HfZrGe2O8 (space group P2) / DFT-PBE / calculated minimum direct energy gap: 3.386 eV
MnP-type NiSi (space group Pnma), +2.4% biaxial strain in the (001) plane / DFT-PBE / DOS near EF (about ±0.2 eV): 0.248 states/eV per atom